First-principles data

At the PET-OMat-S (machine-learned potential) level, NbTiSi (niobium titanium silicide) (space group I4/mmm) (on the lattice of ZrTiSi) shows a lowest optical phonon at the zone centre (negative if imaginary) of 107.0 cm⁻¹.

According to r²SCAN+D3(BJ), alpha-As$_{2}$Te$_{3}$ has a lowest optical phonon at the zone centre (negative if imaginary) of 38.25 cm⁻¹.

According to DFT (r2SCAN), Ag$_{2}$Cu$_{2}$TiSe$_{4}$ (silver copper titanium selenide) (space group I$\bar{4}$2m) (on the lattice of Ag2Cu2TiS4) has a lowest optical phonon at the zone centre (negative if imaginary) of 22.94 cm⁻¹.

At the PET-OMat-S (machine-learned potential) level, chalcopyrite CdSnAs$_{2}$ (-0.5% biaxial strain in the (100) plane) shows a lowest optical phonon at the zone centre (negative if imaginary) of 31.84 cm⁻¹.

According to rev-vdW-DF2, Pd$_{3}$In intermetallic (space group Pm$\bar{3}$m) (+1.6% uniaxial strain along [110]) has a lowest optical phonon at the zone centre (negative if imaginary) of 111.7 cm⁻¹.

According to DFT (PBEsol), Ti10CdIn (space group C2/m) has a lowest optical phonon at the zone centre (negative if imaginary) of 76.05 cm⁻¹.

At the SevenNet-l3i5+D3(BJ) (machine-learned potential) level, NbTe$_{2}$Br$_{2}$ (space group P$\bar{1}$) (remark: doubtful: it relaxed to a cell whose proportions differ from the given one's by over 8%) shows a lowest optical phonon at the zone centre (negative if imaginary) of 48.74 cm⁻¹.

According to MACE-MPA-0+D3(BJ) (machine-learned potential), sanmartinite (ZnWO$_{4}$) (+2% uniaxial strain along [010], other dimensions held) has a lowest optical phonon at the zone centre (negative if imaginary) of 94.81 cm⁻¹.

At the DFT (r2SCAN) level, Ag2HgGeSSe3 (space group Cm) (+0.5% biaxial strain in the (001) plane) shows a lowest optical phonon at the zone centre (negative if imaginary) of 18.10 cm⁻¹.

At the DFT (r2SCAN) level, MnPb intermetallic (space group P2$_{1}$3) shows a lowest optical phonon at the zone centre (negative if imaginary) of 20.03 cm⁻¹.

According to PET-OMAD-S (machine-learned potential), NbMo$_{2}$ intermetallic (space group Cmcm) has a lowest optical phonon at the zone centre (negative if imaginary) of 141.0 cm⁻¹.

According to DFT (r2SCAN), MgCd$_{2}$Sn$_{2}$Se$_{5}$ (magnesium cadmium tin selenide) (space group R3m) has a lowest optical phonon at the zone centre (negative if imaginary) of 39.28 cm⁻¹.